First-principles data

Ru (P63/mmc, #194), I adatom on the (0001) surface, unreconstructed, B-type step (close-packed, triangular microfacet) on the vicinal (01-19) surface, mean terrace width 10.5 Å, alternating A and B steps, one I per 8.1 Å of step edge
functional: r2SCAN+rVV10 on rescaled PBEsol geometries
remark: this method missed its lab check
binding energy to the step (from its best terrace site to its best step site, positive if it gathers at steps): 0.16 eV
change in the step energy per length (on moving the I from the terrace to the step): -19 meV/Å
log10 of the ratio of its best step site's occupancy to its best terrace site's (dilute Boltzmann estimate at 25 °C): 2.6
log10 of the ratio of its best step site's occupancy to its best terrace site's (dilute Boltzmann estimate at 200 °C): 1.7
log10 of the ratio of its best step site's occupancy to its best terrace site's (dilute Boltzmann estimate at 400 °C): 1.2